Simulation summary

We ran r2SCAN meta-GGA on Ba2BeN2 (No. 139) and found that its mean Bader basin volume (Ba) is 26.2 Å³, its mean Bader basin volume (Be) is 2.8 Å³ and its mean Bader basin volume (N) is 23.5 Å³.

When Ca3Pd3Zn2 (No. 63) is calculated with r2SCAN meta-GGA, the interband ε2 (3 eV) is 7.0 and the interband ε2 (5 eV) is 3.6.

We ran r2SCAN meta-GGA on EuCd(OH)2Cl2 (P3m1) and found that its absorption of a small sphere in water (400 to 700 nm) is 4.0 μm²/μm³ and its absorption of a small sphere in water (700 to 1350 nm) is 1.8 μm²/μm³.

We ran r2SCAN shifted to the HSE06 gap on Cs4YF7 (No. 12) and found that its onset of direct absorption at 1 per μm is 7.20 eV, its calculated onset above band gap is 0.28 eV, its onset of direct absorption at 10 per μm is 8.75 eV, its direct absorption at 589 nm is 0.00 per μm and its efficiency of an ideal solar cell 0.5 μm thick by direct absorption is 0.0 %.

When NaAcCr2O8 (I-4m2) is calculated with r2SCAN meta-GGA, the mean Bader charge (Na) is 0.92 e, the mean Bader charge (Cr) is 2.20 e, the mean Bader charge (Ac) is 2.41 e and the mean Bader charge (O) is -0.97 e.

We ran r2SCAN meta-GGA on Y2GaAlGe (No. 59) and found that its states at the Fermi level per eV per atom of its element (Y 4d) is 0.50, its states at the Fermi level per eV per atom of its element (Ga 4s) is 0.025, its states at the Fermi level per eV per atom of its element (Ga 4p) is 0.23, its states at the Fermi level per eV per atom of its element (Al 3p) is 0.16, its states at the Fermi level per eV per atom of its element (Ge 4s) is 0.008 and its states at the Fermi level per eV per atom of its element (Ge 4p) is 0.21.

We ran r2SCAN+rVV10 on C28H22N4O2 (P-1) and found that its mean Bader charge (C) is 0.12 e, its mean Bader charge (H) is 0.10 e, its mean Bader charge (O) is -1.23 e and its mean Bader charge (N) is -0.81 e.

When La14Ru3Pt6 (No. 156) is calculated with r2SCAN meta-GGA, the resistivity times mean free path along worst axis is 40.9 ×10⁻¹⁶ Ω m².

We ran r2SCAN meta-GGA on La4CoPt (No. 15) and found that its absorption of a small sphere in water (400 to 700 nm) is 17 μm²/μm³ and its absorption of a small sphere in water (700 to 1350 nm) is 6.6 μm²/μm³.

We ran r2SCAN meta-GGA on YCo2ZnGe2 (No. 164) and found that its mean Bader basin volume (Y) is 15.7 Å³, its mean Bader basin volume (Co) is 13.5 Å³, its mean Bader basin volume (Zn) is 11.2 Å³ and its mean Bader basin volume (Ge) is 19.6 Å³.

When Ho(SeO3)Cl (Pnma) is calculated with r2SCAN meta-GGA, the electron mass (along b) is 1.7 m_e, the electron mass (along a) is 9.8 m_e and the electron mass (along c) is 10 m_e.

We ran r2SCAN meta-GGA on HgAs2O6 (No. 162) and found that its electron mass (in the ab plane) is 0.23 m_e and its electron mass (along c) is 0.24 m_e.

We ran r2SCAN+rVV10 on phosphammite ((NH4)2HPO4) and found that its bulk modulus is 22 GPa.

We ran r2SCAN+U shifted to the HSE06 gap on Co(PO4)(OH) (No. 2) and found that its refractive index at 589 nm (at 34° from c) is 2.71, its refractive index at 589 nm (at 49° from b) is 2.82 and its refractive index at 589 nm (at 42° from b) is 3.44.

When rhombohedral NiS is calculated with r2SCAN meta-GGA, the field gradient Vzz (Ni) is -5.70 ×10²¹ V/m², the field gradient's asymmetry (Ni) is 0.09, the quadrupole coupling size (Ni) is 22.3 MHz, the highest NQR line (Ni) is 11.2 MHz, the field gradient Vzz (S) is 0.59 ×10²¹ V/m² and the field gradient's asymmetry (S) is 0.26.

We ran r2SCAN meta-GGA on FrBi(SO4)2 (No. 148) and found that its electrons per atom (filled shells, O 2p) is 4.9 and its band centre from the valence band top (filled shells, O 2p) is -2.90 eV.

When C6H8K2O8 (No. 14) is calculated with r2SCAN+rVV10, the electrons per atom (filled shells, K 3p) is 6.0, the band centre from the valence band top (filled shells, K 3p) is -11.50 eV, the electrons per atom (filled shells, H 1s) is 0.5, the band centre from the valence band top (filled shells, H 1s) is -5.70 eV, the electrons per atom (filled shells, C 2p) is 2.3 and the band centre from the valence band top (filled shells, C 2p) is -5.54 eV.

We ran r2SCAN meta-GGA on BaPtPuO6 (No. 163) and found that its electron density of states mass is 15 m_e, its effective density of conduction states at 300 K is 1.4e+21 per cm³, its distance to the next conduction band of its spin is 0.00 eV, its distance to the conduction bottom of the other spin is 0.63 eV, its hole mass is 8.8 m_e and its hole density of states mass is 3.5 m_e.

When Li3Ag(NO3)4 (No. 155) is calculated with r2SCAN shifted to the HSE06 gap, the refractive index at 589 nm (across c) is 1.87 and the refractive index at 589 nm (along c) is 1.48.

When HfZr2Ni3PdAs4 (No. 6) is calculated with r2SCAN meta-GGA, the bulk modulus is 143 GPa.

We ran HSE06 hybrid DFT on Y2CuSe4 (No. 11) and found that its calculated band gap is 0.0 eV.

When CsAcNb2O7 (No. 123) is calculated with r2SCAN meta-GGA, the hole mass (in the ab plane) is 1.7 m_e.

We ran r2SCAN+U+rVV10 on Rb3Ag2CoCl9 (No. 164) and found that its net moment is 0.0 μB per atom.

We ran r2SCAN meta-GGA on La2Ir3Al (No. 166) and found that its quadrupole coupling size (Al) is 8.35 MHz and its highest NQR line (Al) is 2.51 MHz.